With r²SCAN, we obtain for Pd5Mg in P-62m an unscreened plasma energy averaged over polarisation directions of 3.818 eV, a basal-plane Drude plasma energy ħω_p of 3.890 eV, a c-axis Drude plasma frequency of 3.670 eV, a directionally averaged resistivity–mean free path product of 12.58 10⁻¹⁶ Ω m², an ab-plane ρ × λ of 12.32 10⁻¹⁶ Ω m² and a ρ$_{0λ}$ along c of 13.14 10⁻¹⁶ Ω m². Calculations on Mg$_2$Sc$_2$MoWO$_8$ in C2/m, No. 12 (at 15 GPa) with r²SCAN (remark: not the ground state; without LO-TO splitting) yield a maximum zone-center phonon frequency (no LO-TO splitting) of 732 cm⁻¹. Calculations on NaLi$_2$VO$_4$ in I-42m, No. 121 with GGA-PBEsol yield an electron effective mass of 2.03 m₀. With r²SCAN, we obtain for BaMgAg2Te2F2 in P4mm an electron effective mass of 0.14 m₀. With GGA-PBEsol, we obtain for RuCuZn$_2$ in Fm-3m, No. 225 (remark: without LO-TO splitting) a maximum zone-center phonon frequency (no LO-TO splitting) of 232 cm⁻¹. With PET-OMat-S (machine-learned potential), we obtain for La4PAsSb2 in P2/m (+0.5% uniaxial strain along [001]) a mean atomic volume of 31.8 Å³/atom. With HSE06, we obtain for Y$_2$CuAu in Fm-3m, No. 225 (remark: without LO-TO splitting) a maximum zone-center phonon frequency (no LO-TO splitting) of 165 cm⁻¹. With r²SCAN, we obtain for GaAlN2 in R3m a calculated bandgap energy of 3.07 eV. Calculations on IrCo$_3$Al$_4$ in P4/mmm, No. 123 with HSE06 yield an elastic stiffness coefficient c$_{33}$ of 404.0 GPa, an elastic stiffness coefficient c$_{44}$ of 156.6 GPa, a Poisson's ratio (Voigt–Reuss–Hill average) of 0.222, a longitudinal sound speed in the polycrystalline material of 6.987 km s⁻¹, a polycrystalline shear wave velocity of 4.177 km s⁻¹ and a Debye temperature Θ$_D$ from the average sound velocity of 606.1 K. With M06-2X, we obtain for ScAlPAs in P3m1 a calculated bandgap energy of 4.23 eV. With GGA-PBEsol, we obtain for Ta$_2$TiSi$_3$C$_6$ in P3m1, No. 156 (+2.4% shear strain between [0001] and [11-20]) a minimum optical phonon frequency ω$_{min}$ at the Γ point (imaginary modes negative) of 44.10 cm⁻¹. With vdW-DF-C09, we obtain for Tl$_2$MgSiS$_4$ in I-42m, No. 121 a mean atomic volume of 23.3 Å³/atom. Calculations on La$_3$N$_2$S in C2/m, No. 12 with HSE06 yield a mean atomic volume of 20.5 Å³/atom. Calculations on TiV$_2$Ru in F-43m, No. 216 with mBEEF yield a mean atomic volume of 13.7 Å³/atom. Calculations on cubic cadmium selenide in F-43m, No. 216 (-1.5% uniaxial strain along [110]) with optB86b-vdW yield a total energy per atom referenced to zero strain of 0.816 meV per atom and a σ$_{uniaxial}$ (tensile > 0) of -0.596 GPa. Calculations on Sc3BiSbTe in C2/c with r2SCAN+SOC yield a mean density of states in a window of roughly ±0.4 eV centred on E$_F$ of 0.474 states/eV per atom. With PBEsol+D3, we obtain for SrMg2AsP in P3m1 (1 + 1 superlattice) a mean atomic volume of 23.4 Å³/atom. With TPSS, we obtain for ordered Ta$_{0.5}$Nb$_{0.5}$Ni in P4/mmm, No. 123 a ΔH$_f$ of -0.15 eV atom⁻¹. Calculations on ScLa$_2$ in I4/mmm, No. 139 with r²SCAN yield a calculated bandgap energy of 0.00 eV. With LDA, we obtain for BaScTe3 in C2/m (remark: doubtful: it includes the strain energy of another functional's geometry) a ΔH$_f$ of -1.24 eV atom⁻¹. Calculations on Mg2Hf3ZrIn6 in I4mm with optB86b-vdW yield a mean density of states in a window of roughly ±0.4 eV centred on E$_F$ of 0.556 states/eV per atom. With r2SCAN+D3(BJ), we obtain for BaSeSO$_6$ in R3, No. 146 a mean atomic volume of 21.5 Å³/atom. With AM05, we obtain for ZrSiC$_2$ in P3m1, No. 156 (-1.2% biaxial strain in the (0001) plane) a total energy per atom referenced to zero strain of 2.709 meV per atom and a mean in-plane stress (negative in compression) of -2.693 GPa. With r²SCAN, we obtain for ZnSiO$_3$ (zinc metasilicate) in Amm2, No. 38 an electron effective mass of 0.43 m₀.